First-principles data

With PBEsol ΔSCF on r²SCAN+rVV10 geometries, we obtain for an Al atom (in AlHO; bonded to O, and to 3 O of the surface) of the adsorbed product of the step (O)2AlCl* + H2O → (O)2Al(OH)* + HCl (earlier: AlCl3 monomer binds at O-H and loses Cl as HCl, then the grafted group loses Cl as HCl to another O-H) on hydroxylated α-Al2O3(0001), with 15.3 bridging OH per nm² (coverage 0.73 per nm²) (remark: its lab check passed, but had no case like this; its calibration, in a metal, may not carry over; the product may have lower forms) an Al 2p3/2 core ionization energy (relative to the vacuum level of the surface with no adsorbate, calibrated using one experimental peak) of 77.34 eV.